First-principles data

r2SCAN predicts that La3Au3Bi4 in I-43d has a formation energy of -1.0 eV per atom.